Calculations on the gas-phase dissociative electron attachment e⁻ + AlCl2(OtBu) → AlCl(OtBu) + Cl⁻ with r²SCAN-D4//ωB97X-D3(BJ) (remark: not checked against measurements) yield a thermochemical threshold energy at 0 K of 1.38 eV.
With r²SCAN on HSE06 geometries, we obtain for C on Si's site next to Zn on Si's site in diamond cubic Si (Fd-3m) (charge 0, spin 1, about C3v symmetry, nucleus: Si with 3 Si at 2.35 Å and 1 Zn at 2.55 Å, with the most spin, mean of 3 alike) a net spin on the atom (in its Voronoi cell) of 0.233 electrons.
Calculations on L12 ScPd$_3$ with RPBE (remark: not checked against measurements) yield a Fermi surface area summed over both spins of 24.7 Å⁻², a mean Fermi velocity of 5.37 ×10⁵ m/s and a density of states at the Fermi level of 0.694 states/(eV atom).
Calculations on Ti at the Σ9 (221)[1-10] symmetric tilt grain boundary in fcc Cu (one solute atom per 0.77 nm²) with r2SCAN meta-GGA (remark: only its sign was checked against measurements) yield a Rice-Wang change in the work of separation per solute atom (negative if embrittling) (solute at its most stable site on either fracture surface) of -0.04 eV and a change in the work of separation per area (solute at its most stable site on either fracture surface) of -0.01 J/m².
With r²SCAN-D4//ωB97X-D3(BJ), we obtain for dissociative electron ionisation of isolated TaF$_3$(NH$_2$) (products: TaF$_3$, NH$_2$⁺, 2 e⁻) (remark: not checked against measurements) a thermochemical threshold energy at 0 K of 14.93 eV.
With r²SCAN+rVV10//rev-vdW-DF2, we obtain for NiF$_2$* → NiF* + F* on Ni/Si-terminated NiSi(111) (remark: this method puts whole depositions too far uphill; a bond is so stretched that an adsorbate may be little more than its pieces) a reaction energy (each species adsorbed separately) of -1.19 eV.
Calculations on gaseous LuF2 (name: lutetium difluoride) with ωB97M-V without VV10//ωB97X-D3(BJ) (remark: not checked against measurements) yield a mean static electronic polarizability of 11.2 Å³.
With harmonic transition-state theory on optB88-vdW//rev-vdW-DF2, we obtain for the reaction AlHI* → AlI* + H* on Al-terminated γ-TiAl(110) (remark: the same calculation in rev-vdW-DF2 missed its lab check on barriers; no saddle, as the path falls straight to the products) a log10 of the forward rate constant in s⁻¹ (200 °C) of 11.7, a log10 of the forward rate constant in s⁻¹ (300 °C) of 11.9, a log10 of the forward rate constant in s⁻¹ (400 °C) of 12.0 and a log10 of the backward rate constant in s⁻¹ (300 °C, per site at unit coverages) of 7.6.
Calculations on the reaction CO* → C* + O* on Mo/N-terminated β-Mo2N(001) with harmonic transition-state theory on r²SCAN+rVV10//rev-vdW-DF2 (remark: the same calculation in rev-vdW-DF2 missed its lab check on barriers) yield a log10 of the forward rate constant in s⁻¹ (200 °C) of 1.2, a log10 of the forward rate constant in s⁻¹ (300 °C) of 3.2, a log10 of the forward rate constant in s⁻¹ (400 °C) of 4.6, a log10 of the backward rate constant in s⁻¹ (300 °C, per site at unit coverages) of -6.1 and a log10 of the reaction probability per collision from the gas (300 °C) of 0.0.
Calculations on the gas-phase addition WO2Cl2 + NH3 → W(NH2O)(OH)Cl2 with CCSD(T)//ωB97X-D3(BJ) (remark: not checked against measurements; DFT didn't confirm the whole path; part of the path wasn't followed, so the barrier may be higher; strong spin-orbit coupling is left out; its basis overbinds saddles with such heavy atoms, so the barrier is probably too low) yield a transition-state enthalpy at 298 K (relative to the separated reactants, singlet path, step 2 of 2) of 403.9 kJ/mol.
Calculations on MoF6 adsorbed on a full inhibitor layer of 3-hexyne (bound by hexyne → C6H9* + ½ H2; 3.4 per nm²), less one molecule per cell, on clean W(110) (1.48 nm² supercell) with transition-state theory on optB88-vdW//r²SCAN+rVV10 (remark: not checked against measurements; with estimated vibrations) yield a Arrhenius activation energy of molecular desorption (400 °C) of 2.84 eV, a log10 of the rate constant of molecular desorption in s⁻¹ (250 °C) of -10.8, a log10 of the rate constant of molecular desorption in s⁻¹ (400 °C) of -4.7 and a log10 of the rate constant of molecular desorption in s⁻¹ (550 °C) of -0.8.
With r²SCAN on HSE06 geometries, we obtain for Ga on As's site in zinc-blende GaAs (F-43m) (charge +1, spin 3/2, about Td symmetry, nucleus: Ga with 3 As at 2.44 Å and 1 Ga at 2.56 Å, 2.56 Å from the atom with the most spin, mean of 4 alike) (remark: the ground state is unsure; the isotropic part lacks core polarization; in a test radical the isotropic part was over 25% off the all-electron value) an isotropic ⁶⁹Ga hyperfine coupling a of 53.1 MHz and an axial ⁶⁹Ga hyperfine coupling b (A∥ = a + 2b) of 20.4 MHz.
With ωB97M-V//ωB97X-D3(BJ), we obtain for the gas-phase dissociation Hf(SiMe3)Cl3⁻ → HfCl3⁻ + SiMe3 (remark: not checked against measurements) a dissociation energy at 0 K of 2.57 eV.
Calculations on I transfer from Al(Me-amd)I* to the Al/Co-terminated CoAl(110) surface to give Al(Me-amd)* and I* (Me-amd: N,N'-dimethylacetamidinate) with rev-vdW-DF2 (remark: this method missed its lab check; a bond is so stretched that an adsorbate may be little more than its pieces) yield an activation barrier from the adsorbed reactant of 0.17 eV.
Calculations on F at an interstitial site in low-density amorphous InGaZnO$_4$, ρ = 5.24 g cm⁻³ (charge -1, as a fluoride ion, with F bonded to Zn at 2.13 Å, Zn at 2.17 Å, In at 2.28 Å) with r2SCAN meta-GGA (remark: a learned potential made the glass) yield a highest harmonic wavenumber of the defect's atoms, with the host held of 320 cm-1 and a Bader charge of that F of -0.81 e.
Calculations on a neutral Cl atom interacting with a neutral Ca atom in vacuum (lowest state identified, spin-unrestricted SCF) with scalar-relativistic r²SCAN yield an expectation value of S² (0.45 Å apart) of 0.76, an expectation value of S² (0.5 Å apart) of 1.06, an expectation value of S² (0.6 Å apart) of 3.76, an expectation value of S² (0.7 Å apart) of 2.05, an expectation value of S² (0.8 Å apart) of 3.75 and an expectation value of S² (0.9 Å apart) of 3.75.
Calculations on SrPtSi (P2$_1$3, cubic) (geometry optimized at the r²SCAN level) with LAK yield a product ρλ of resistivity and mean free path (constant mean free path) of 40.7 ×10⁻¹⁶ Ω m².
Calculations on Co diffusion by exchange with a vacancy in Ta$_2$C (P$\bar{3}$m1, trigonal) (Ta-site substitutional–vacancy pair, vacancy also on the Ta site) with optB86b-vdW on r²SCAN geometries yield a magnetic moment of Co (in the lowest state) of 0.0 μB.
With PBEsol ΔSCF on r²SCAN+rVV10 geometries, we obtain for an N atom (in C10H26HfN3; bonded to H, C and Hf; accepting an H bond from O) of the adsorbed product of the step O-Hf(NEt2)3* → O-Hf(NHEt)(NEt2)2* + CH2=CH2 (earlier: Hf(NEt2)4 binds at O-H and loses NEt2 as HNEt2) on (101) surface of α-cristobalite SiO$_2$ with a single-silanol density of 4.9 nm⁻² (adsorbate coverage of 0.61 per nm²) (remark: not checked against measurements; the product may have lower forms) a core-level N 1s binding-energy shift (relative to N bonded to 2 C and Hf in gaseous Hf(NEt2)4) of 0.54 eV.
Calculations on a foreign Ag atom on the (111) crystal face of Ni (Fm$\bar{3}$m, cubic) (unreconstructed vicinal (332) surface, close-packed B-type steps (triangular microfacet), terrace width 11.3 Å, one Ag per 7.3 Å of step length, relative to Ag substituting for a surface Ni atom at the terrace center) with RPBE on rescaled PBEsol geometries (remark: not checked against measurements) yield a site energy (in place of a step-edge Ni atom) of -0.39 eV, a site energy (in place of a top-layer Ni atom at the step's foot) of 0.68 eV, a site energy (attached to the step as an adatom, with the extra Ni atom at the bulk's energy) of -0.37 eV and a site energy (as an adatom on the terrace, with the extra Ni atom at the bulk's energy) of -0.01 eV.
Calculations on Cr(CO)$_6$ adsorbed on TiN(111) with a full monolayer of NH at the next N lattice sites (not dissociated, surface concentration 1.08E14 cm-2) with r²SCAN+rVV10 (remark: an idealized termination) yield a deformation energy of the surface of 0.00 eV, a deformation energy of the adsorbate of 0.01 eV, an interaction energy of the deformed adsorbate and surface of -0.42 eV and a nonlocal dispersion term of the adsorption energy of -0.35 eV.
With rev-vdW-DF2//r²SCAN+rVV10, we obtain for the reaction GeH3* → GeH2* + H* (decomposition of an adsorbed fragment; the group's H moves to a surface Si atom that is three or more bonds from its site, and its Ge atom bonds to a surface Si atom that is two bonds from its site) at the two atoms of one dimer (Ge-GeH3 and Ge-H) on otherwise clean Si(001)-(2×1) surface (2.36 nm² surface cell) (remark: not checked against measurements; a bare dimer is flat rather than buckled in some state) a reaction energy of -0.57 eV and a reaction energy (to the product, at the best site found) of -0.97 eV.
With HSE06 + transition-state theory with r²SCAN prefactors, we obtain for interstitial H in amorphous In-Zn oxide (In:Zn = 1:2) (156-atom sample no. 4) (remark: a learned potential made the glass; the activation energy is too high, to judge by measurements) a log10 of the defect's diffusivity in cm²/s (charge +1, at 100 °C) of -16.6, a log10 of the defect's diffusivity in cm²/s (charge +1, at 200 °C) of -13.4, a log10 of the defect's diffusivity in cm²/s (charge +1, at 300 °C) of -11.3 and a log10 of the defect's diffusivity in cm²/s (charge +1, at 400 °C) of -9.9.
With HSE06 ΔSCF on r²SCAN+rVV10 geometries, we obtain for an N atom (in C6H16HfN2; bonded to 2 C and Hf) of the adsorbed product of the step O-H* + O-Hf(NEtMe)3* → (O)2Hf(NEtMe)2* + HNEtMe (earlier: Hf(NEtMe)4 binds at O-H and loses NEtMe as HNEtMe) on (001)-oriented monoclinic HfO$_2$ after surface hydroxylation (7.6 × 10¹⁴ OH/cm² in bridging sites) (adsorbate coverage of 0.95 per nm²) (remark: not checked against measurements; the product may have lower forms) a core-level N 1s binding-energy shift (relative to N bonded to 2 C and Hf in gaseous Hf(NEtMe)4) of -0.07 eV.